DFT results

PBE+D3 run on HgZnS2 (P3m1) (remark: doubtful: the gap is so narrow that the bands may be crossed or inverted) finished: computed minimum direct band gap = 0.044 eV
DFT-LDA run on orthorhombic ordered Si0.75Ge0.25O2 (Pmmm, orthorhombic), +1% axial strain in the [100] direction finished: computed minimum direct band gap = 3.717 eV
DFT-LDA run on Sr2ScNbO6 (P4/mmm) finished: computed minimum direct band gap = 0.869 eV
PBE+D3 run on trigonal ordered In0.25Ga0.75Te (P3m1, trigonal) finished: computed minimum direct band gap = 0.265 eV